First-principles data

Within HISS, V_O–2H complex near the interface of a-Al2O3 on a-SiO2 (1.7 Å into the amorphous SiO2 from interface 1) (remark: one site in one model; the passivant doesn't stay bonded at the defect; includes a wider rearrangement of the stack; an unsure charge correction; not checked against measurements) is found to have a total binding energy with respect to 2 isolated H atoms (positive = stable), Fermi level at the a-Al2O3 valence band edge of 10.38 eV.
an N vacancy with added 2 H near the interface of Si2N2O on Si(001) (0.2 Å into the Si from interface 1) was studied in HSE (remark: one site in one model; the defect moves or rebonds away from this site; the passivant doesn't stay bonded at the defect; not checked against measurements), where its energy released on binding 2 free H atoms at constant charge +1 equals 5.16 eV, its binding energy w.r.t. 2 gas-phase H atoms (positive when bound), Fermi level at the valence band edge of Si equals 5.16 eV and its Eb(2 H), free-atom reference, positive if bound, EF = E_VBM + Eg/2 of Si equals 5.16 eV.